Compound & Space group & Method & Result \\
\hline
orthorhombic Ca$_6$Ga$_2$Bi & Immm & r²SCAN & mean Bader basin volume (Ca) 19.4 Å³; mean Bader basin volume (Ga) 47.4 Å³; mean Bader basin volume (Bi) 64.3 Å³ \\
orthorhombic TbMgNi & Cmcm & r²SCAN & elastic constant (C11) 83.3 GPa; elastic constant (C12) 37.9 GPa; elastic constant (C13) 59.6 GPa; elastic constant (C22) 83.3 GPa; elastic constant (C23) 46.5 GPa; elastic constant (C33) 86.1 GPa \\
rhombohedral MnCu$_8$Zn$_6$ & R-3 & r²SCAN & mean Bader basin volume (Mn) 11.8 Å³; mean Bader basin volume (Cu) 12.7 Å³; mean Bader basin volume (Zn) 13.0 Å³ \\
monoclinic Y$_2$IrGa$_2$ & C2/m & r²SCAN & mean Bader basin volume (Y) 16.5 Å³; mean Bader basin volume (Ir) 27.4 Å³; mean Bader basin volume (Ga) 22.6 Å³ \\